First-principles data

Task: estimate the HSE06 on r2SCAN geometries result for an In atom (neighbours O at 2.09, 2.12, 2.13 and 2.24 Å; H at 2.12 Å; nearest metal Ga at 3.27 Å; 2.12 Å from the defect) at an O vacancy holding one H (charge 0; as H on metal; the missing O was bonded to 3 In and 1 Zn; nearest metals Zn at 1.8 Å, In at 1.9 Å, In at 2.3 Å, In at 2.3 Å and Ga at 3.5 Å) in a-InGaZnO4 (remark: not checked against measurements; a learned potential made the glass; it may ionize in a larger cell; this method's Ga and In couplings were 30 to 70% too small in two measured radicals; the isotropic part lacks core polarization; this form is never the stable one in HSE06).
Answer: isotropic ¹¹⁵In hyperfine coupling 404 MHz, principal ¹¹⁵In hyperfine value (smallest in size) 385 MHz, principal ¹¹⁵In hyperfine value (middle in size) 386 MHz and principal ¹¹⁵In hyperfine value (largest in size) 442 MHz